Calculated properties

Crystal; Symmetry; System; Method; 300 K Seebeck coefficient when doped to 1e+18 carriers per cubic centimeter [μV K⁻¹]; 300 K Seebeck coefficient when doped to 1e+19 carriers per cubic centimeter [μV K⁻¹]; 300 K Seebeck coefficient when doped to 1e+20 carriers per cubic centimeter [μV K⁻¹]
C-type Lu2O3; -; electron carriers; HSE06+SOC; -385; -196; -60
SrSnSiO5; #15; electron carriers; HSE06+SOC; -384; -195; -59